Within WC, the (100) tetragonal In3AsSb2 surface [I-4m2] (d_slab = 9.0 Å) is found to have an EA of 3.93 eV.
The (11-20) surface of Pb2SnS2Te [P3m1] (4.3 Å film) was studied in DFT-PBEsol, where its EA equals 3.25 eV.
The (0001) surface of α-quartz SiO2 [P3221] (5.5 Å film) was studied in LAK, where its EA equals 4.38 eV. As measured, SiO2 (phase not stated) has an electron affinity of 0.9 eV.
Within DFT-PBE, the (11-20) trigonal InGaAs2 surface [P3m1] (d_slab = 10.3 Å) is found to have an EA of 4.01 eV.
Within DFT (LDA), a sheet of HfO2 [P-3m1] (2 layers) is found to have an EA of 3.49 eV. Experiment gives HfO2 (phase not stated) an electron affinity of 2.7 eV.
the (11-20) O3-type NaCrS2 surface (d_slab = 7.1 Å) was studied in LAK, where its EA equals 4.03 eV.
Within DFT (r2SCAN), the (111) cubic K2PtBr6 surface (d_slab = 5.8 Å) is found to have an EA of 4.75 eV.
Within DFT-PBEsol, a (100)-oriented slab of Mg4ZnO5 (approximately 13 Å thick, {211} in cubic notation, with tin replacing the outermost magnesium) is found to have an EA of 4.32 eV.
the (11-20) rhombohedral Al2PSb surface [R3m] (d_slab = 4.1 Å) was studied in DFT-PBEsol, where its EA equals 3.73 eV.
Within HSE06@PBE, the (10-10) wurtzite MgTe surface (d_slab = 8.0 Å) is found to have an EA of 3.09 eV.
An ultrathin sheet of orthorhombic SnGeS2 [Pmc21] (2-layer) was studied in HSE06@PBE (remark: doubtful), where its EA equals 3.74 eV.
A sheet of Sn2S3Se [C2/m] (1 layer) was studied in DFT (LDA), where its EA equals 5.47 eV.
Within DFT-PBEsol, the (010) orthorhombic SiGe3 surface [Imm2] (H-passivated thin film, t = 6.5 Å) is found to have an EA of 3.72 eV.
Within HSE06@PBE, the (010) orthorhombic SnSiO4 surface [Cmmm] (d_slab = 12.9 Å) is found to have an EA of 5.34 eV.
Within DFT-PBEsol, the (010) surface of M'-YTaO4 [P2/c] (16.3 Å film) is found to have an EA of 3.57 eV.
A (110)-oriented slab of InBi (approximately 10 Å thick, with P on the outermost Bi sites) was studied in hybrid DFT (HSE06), where its EA equals 4.67 eV.
The (010) surface of brookite (TiO2) (d_slab = 13.8 Å) was studied in DFT (r2SCAN), where its EA equals 5.47 eV. Measurements on TiO2 (phase not stated) find an electron affinity of 4 eV.
the (010) monoclinic GeSi2N4 surface [P21/m] (d_slab = 4.4 Å) was studied in HSE06@PBE, where its EA equals 4.86 eV.
A sheet of WSeTe [P-3m1] (3 layers) was studied in PBE+D3(BJ) (remark: doubtful), where its EA equals 4.10 eV.
Within DFT (LDA), an ultrathin sheet of SnSeS is found to have an EA of 5.53 eV.
the (010) monoclinic AlGa5As6 surface [Cm] (d_slab = 18.3 Å) was studied in DFT (LDA), where its EA equals 4.36 eV.
An ultrathin sheet of rhombohedral Sn2GeSe6 [R-3] (3-layer) was studied in PBE+D3(BJ), where its EA equals 5.42 eV.
the (010) monoclinic ZnSiPAs surface [Cc] (d_slab = 3.9 Å) was studied in DFT (r2SCAN), where its EA equals 4.33 eV.
Within HSE06@PBE, the (100) orthorhombic Al3P2As surface [Imm2] (d_slab = 3.9 Å) is found to have an EA of 3.39 eV.
The (111) surface of cubic diamond (C) (H-passivated thin film, t = 18.5 Å) was studied in DFT (r2SCAN), where its EA equals 0.46 eV.
the (110) monoclinic Pb5S2Se3 surface [C2/m] (d_slab = 8.2 Å) was studied in DFT (LDA), where its EA equals 3.79 eV.
The (11-20) surface of GaAlP2 [P3m1] (7.6 Å film) was studied in DFT (r2SCAN), where its EA equals 3.73 eV.
Within hybrid DFT (HSE06), the (110) tetragonal ScInN2 surface [P4/mmm] (d_slab = 4.5 Å) is found to have an EA of 3.25 eV.
Within DFT-PBE, a (110) film of SrS (about 8 Å thick, with Ca for the outermost Sr) is found to have an EA of 2.30 eV.
Within PBE+D3(BJ), the (11-20) trigonal PbSiC2 surface [P3m1] (d_slab = 6.8 Å) is found to have an EA of 4.48 eV.
Within PBEsol+D3, an ultrathin sheet of monoclinic InAlTe3 [Cm] (number of layers: 1) is found to have an EA of 4.73 eV.
the (11-20) trigonal Sn2SiGe3 surface [P3m1] (H-passivated thin film, t = 8.4 Å) was studied in PBE+D3, where its EA equals 3.28 eV.